Simulation summary

Within r²SCAN+rVV10, a free-standing (101) film of 8 cation layers cut from polar orthorhombic (Pca21) ZrO2 (polar axis c, 1×2 cell, with 3 × (F⁻ added on the positive face and O replaced by F on the negative face) per 74 Å² cell) (remark: not checked against measurements) is found to have an average M–O_3c bond length on the negative polar face of 2.15 Å and a ⟨q_Bader⟩ of O bound to 3 cations at the P− face of -1.32 e. gaseous HfCl3(OEt) (name: trichloro(ethoxo)hafnium) was studied in binary-encounter-Bethe (BEB) theory on Hartree-Fock orbitals with an ωB97M-V threshold (remark: not checked against measurements; Hartree-Fock's electronic state may differ from DFT's), where its total electron ionization (EI) cross-section maximum equals 19.3 Å² and its electron impact energy at maximum σ_ion equals 76 eV. Within optB88-vdW//rev-vdW-DF2, CH3CH2OH(ads) → CH3CH2O(ads) + H(ads) on the Mo(110) surface (remark: the same calculation in rev-vdW-DF2 missed its lab check) is found to have an activation energy from the adsorbed reactant of 0.26 eV and an energy of the activated complex relative to the reactant in the gas phase of -0.70 eV. An In atom (bonded to 4 O and 1 H; to 4 O without the defect; 2.02 Å from the defect) at an O vacancy holding one H (charge +1; as H on metal; the missing O was bonded to 2 In and 2 Zn; nearest metals Zn at 1.9 Å, In at 2.0 Å, In at 2.2 Å, Zn at 2.4 Å and Zn at 3.0 Å) in amorphous multicomponent oxide with In, Ga and Zn cations in a mole ratio of 5:1:6 was studied in HSE06 on r²SCAN geometries (remark: such values missed their lab check, which had only other elements; a learned potential made the glass), where its ¹¹⁵In quadrupole coupling C_Q (eQV_zz/h) equals 219 MHz. An O atom (bonded to 1 In and 3 Zn; 3.27 Å from the defect) at an O vacancy (charge 0; the missing O was bonded to 1 In, 1 Ga and 2 Zn; nearest metals Zn at 1.6 Å, Ga at 1.8 Å, Zn at 1.8 Å, In at 2.9 Å and Zn at 3.4 Å) in amorphous In-Ga-Zn oxide (In:Ga:Zn = 2:1:2) was studied in HSE06 on r²SCAN geometries (remark: such values missed their lab check; a learned potential made the glass), where its ¹⁷O QCC (C_Q) equals -1.94 MHz. The O_i-Hf_In complex in InGaZnO4 (space group #10) (Ga and Zn ordered in rows, charge 0, spin 1/2, on the In site with 6 O at a mean 2.19 Å, about Cs symmetry, nucleus: O with 1 Zn at 1.98 Å and 3 In at 2.09 to 2.21 Å, 2.51 Å from the atom with the most spin, mean of 2 alike) was studied in HSE06 (remark: this charge is never the stable one), where its ¹⁷O hyperfine coupling (Axx + Ayy + Azz)/3 equals -13.8 MHz, its ¹⁷O dipolar hyperfine coupling T (A∥ = a_iso + 2T) equals -5.04 MHz, its CQ(¹⁷O) equals 1.36 MHz, its η equals 0.89, its net unpaired spin inside the atomic Voronoi polyhedron equals 0.028 electrons and its Ns↑ − Ns↓ in the atom's PAW sphere equals 0.002 electrons. The point defect La_Cd in hexagonal CdS was studied in r²SCAN+rVV10 with HSE06 band edges (remark: this method missed its lab check), where its most positive stable charge equals 1 e and its lowest stable charge state q equals 0.00 e. Within HSE06, a Ge dangling bond (backed by two Si and one Ge) with added F near the interface of SiO2 on relaxed Si0.25Ge0.75(001) (1.4 Å into the Si0.25Ge0.75 from interface 1) (remark: one site in one model) is found to have a net spin magnetic moment in charge state 0 of 0.00 μB, a shortest bond length of the F atom, to Ge, charge state 0 of 1.76 Å and an intrinsic atomic orbital (IAO) partial charge of F in charge state 0 of -0.53 e.